r2SCAN+rVV10 with HSE06 band edges gives O on Sb's site in Ba2AgSb (Fm-3m) a number of singly occupied orbitals in the +1 charge state of 0.00 and a number of singly occupied orbitals in the 0 charge state of 1. r2SCAN+rVV10 with HSE06 band edges gives Cd on As's site in CaAl2Si2-type BaCd2As2 (P-3m1) (remark: further charges may be stable) a number of singly occupied orbitals in the +3 charge state of 0.00 and a number of singly occupied orbitals in the +2 charge state of 1. r2SCAN with HSE06 band edges predicts that a vacant S site (VS) in Mg<sub>5</sub>SeS<sub>4</sub> (I4/mmm) (Wyckoff 4e, x = 0, y = 0, z = 0.1) (remark: further charges may be stable) has a number of singly occupied orbitals in the +2 charge state of 0.00, a number of singly occupied orbitals in the +1 charge state of 1 and a number of singly occupied orbitals in the 0 charge state of 0.00. r2SCAN+rVV10 with HSE06 band edges gives a Mg self-interstitial (Mg<sub>i</sub>) in MgBe<sub>2</sub>Te<sub>3</sub> (Cc) a number of singly occupied orbitals in the +2 charge state of 0.00, a number of singly occupied orbitals in the +1 charge state of 1 and a number of singly occupied orbitals in the 0 charge state of 0.00. r2SCAN+rVV10 with HSE06 band edges gives the Li interstitial (Li<sub>i</sub>) in Au<sub>2</sub>(SeO<sub>3</sub>)<sub>2</sub>(SeO<sub>4</sub>) (Cmc2<sub>1</sub>) (remark: further charges may be stable) a number of singly occupied orbitals in the +1 charge state of 0.00 and a number of singly occupied orbitals in the 0 charge state of 1. r2SCAN+rVV10 with HSE06 band edges predicts that N on the S site (NS) in Ba<sub>3</sub>ThSe<sub>5</sub>S<sub>2</sub> (Imm2) has a number of singly occupied orbitals in the +1 charge state of 0.00, a number of singly occupied orbitals in the 0 charge state of 1 and a number of singly occupied orbitals in the -1 charge state of 0.00. r2SCAN with HSE06 band edges predicts that a vacant Sn site (VSn) in stannite Cu<sub>2</sub>ZnSnS<sub>4</sub> has a number of singly occupied orbitals in the -1 charge state of 1 and a number of singly occupied orbitals in the -2 charge state of 0.00. r2SCAN with HSE06 band edges gives Cr on Al's site in Al7BN8 (Cm) (site 4b at 0.34 0.24 0.17) a number of singly occupied orbitals in the +3 charge state of 0.00, a number of singly occupied orbitals in the +2 charge state of 1, a number of singly occupied orbitals in the +1 charge state of 2, a number of singly occupied orbitals in the 0 charge state of 3 and a number of singly occupied orbitals in the -1 charge state of 4. r2SCAN with HSE06 band edges gives Mn on the Sn site (MnSn) in pirquitasite (Ag<sub>2</sub>ZnSnS<sub>4</sub>) (I-4) (remark: further charges may be stable) a number of singly occupied orbitals in the +1 charge state of 2, a number of singly occupied orbitals in the 0 charge state of 3, a number of singly occupied orbitals in the -1 charge state of 4 and a number of singly occupied orbitals in the -2 charge state of 5. r2SCAN with HSE06 band edges predicts that Ba on Pd's site in BaPdTeO6 (P312) (remark: further charges may be stable) has a number of singly occupied orbitals in the -1 charge state of 1 and a number of singly occupied orbitals in the -2 charge state of 0.00. r2SCAN with HSE06 band edges gives Sb on Ag's site in K2AgSb3O9 (Pn-3) (remark: further charges may be stable) a number of singly occupied orbitals in the +2 charge state of 0.00 and a number of singly occupied orbitals in the +1 charge state of 1. r2SCAN with HSE06 band edges gives a F-on-O antisite (FO) in YOF (P2<sub>1</sub>/c) a number of singly occupied orbitals in the +1 charge state of 0.00, a number of singly occupied orbitals in the 0 charge state of 1 and a number of singly occupied orbitals in the -1 charge state of 0.00. r2SCAN with HSE06 band edges predicts that an Al-on-Ta antisite (AlTa) in AlTaO<sub>4</sub> (I4<sub>1</sub>md) (remark: further charges may be stable) has a number of singly occupied orbitals in the -1 charge state of 1 and a number of singly occupied orbitals in the -2 charge state of 0.00. r2SCAN with HSE06 band edges predicts that a Bi-on-Ir antisite in bismuth gallium iridium sulfide BiGaIr₂S₆ (P2₁/m) (site multiplicity 2, Wyckoff letter e, coordinates 0.46 0.25 0.35) (remark: further charges may be stable) has a number of singly occupied orbitals in the +2 charge state of 0.00, a number of singly occupied orbitals in the +1 charge state of 1 and a number of singly occupied orbitals in the 0 charge state of 0.00. r2SCAN+rVV10 with HSE06 band edges predicts that a vacant Cl site (VCl) in Cs<sub>2</sub>LiScCl<sub>6</sub> (R-3m) (18h position, fractional coordinates 0.16, 0.84, 0.46) has a number of singly occupied orbitals in the +1 charge state of 0.00 and a number of singly occupied orbitals in the 0 charge state of 1. r2SCAN+rVV10 with HSE06 band edges gives a Se-on-Hg antisite (SeHg) in MgHgSe<sub>2</sub> (P-4m2) a number of singly occupied orbitals in the +2 charge state of 0.00, a number of singly occupied orbitals in the +1 charge state of 1, a number of singly occupied orbitals in the 0 charge state of 0.00 and a number of singly occupied orbitals in the -2 charge state of 0.00.